First-principles data

[r2SCAN] As5P (#39), P-site Te (TeP), 1 out of 6 (remark: doubtful: it includes the strain energy of another functional's geometry): ΔE_sub = 0.61 eV